Task: estimate the r2SCAN result for tetragonal Mn3Pt2 [P4/mmm, No. 123] (-1% uniaxial strain along [100]) (remark: not the ground state).
Answer: density of states within about 0.2 eV of the Fermi level 0.360 states/eV per atom, spin polarisation near the Fermi level -32.93 % and largest spin moment on one atom 4.179 μB

Q: What does HSE12 give for rhombohedral VFeF6 [R-3, No. 148] (-1% biaxial strain in the (0001) plane)?
A: The largest spin moment on one atom is 4.322 μB, the energy relative to the unstrained cell is 0.261 meV/atom and the mean in-plane stress, positive in tension is -0.315 GPa.